compound & space group & system & functional & remark & result \\
\hline
Ni$_9$Fe$_2$As & P4/mmm, #123 & at 2.5 GPa & optPBE-vdW & - & V/N 11.3 Å^3/atom \\
TiMoTaC3 & P3m1 & -2% uniaxial strain along [0001] & HSEsol & - & electronic density of states near the Fermi level (within about 0.2 eV) 0.264 states/eV per atom \\
V$_5$MgO$_{12}$ & C2, #5 & +2% uniaxial strain along [100] & MACE-MPA-0 (machine-learned potential) & - & total energy per atom referenced to zero strain 0.881 meV atom⁻¹; uniaxial stress (tension positive) 1.007 GPa \\
C4H4I2ZnN2 & Imma & at 6 GPa & PET-OMat-S+D3(BJ) (machine-learned potential) & doubtful & V/N 12.0 Å^3/atom \\
Co$_2$Zr$_2$TiHfSi$_6$ & Cm, #8 & - & DFT (LDA) & doubtful: it includes the strain energy of another functional's geometry & formation energy per atom -0.49 eV atom⁻¹ \\
GaPd$_8$Mn$_2$ & C2/m, #12 & - & PET-OMat-S (machine-learned potential) & not the ground state; without LO-TO splitting & ω$_{max}$(Γ) 216 cm-1 \\
BiGd$_4$SbN$_4$ & P4/mmm, #123 & - & DFT (r2SCAN) & - & net spin moment 2.46 Bohr magnetons per atom \\
Co$_3$VTa$_2$ & P6$_3$/mmc, #194 & - & MACE-MPA-0 (machine-learned potential) & - & lowest ω$_{opt}$(Γ) (< 0 if imaginary) 57.33 cm-1 \\
SnY$_2$ & P4/nmm, #129 & - & DFT (r2SCAN) & - & D$_{calc}$ 5.624 g/cm³; nearest-neighbor distance averaged over all atoms 3.183 Å; a-axis lattice constant 4.555 Å; unit-cell parameter c 8.440 Å; ⟨d⟩ from the Sn site to its 9 NNs 3.259 Å \\
NbSc$_2$Mg$_2$ & I4/mmm, #139 & - & PBEsol+DMFT & - & long-time d-shell moment in the paramagnet (maximum over sites) 0.118 Bohr magnetons; largest instantaneous d-shell moment m$_{inst}$ 1.787 Bohr magnetons; quasiparticle mass enhancement 1.032 \\
Cu$_7$Nb & Fm$\bar{3}$m, #225 & on the lattice of NbCo7 & DFT (PBEsol) & - & electronic density of states near the Fermi level (within about 0.2 eV) 0.936 states/eV per atom \\
LaNaK$_2$F$_6$ & P4/mcc, #124 & - & hybrid DFT (HSE06) & - & formation energy per atom -3.35 eV atom⁻¹ \\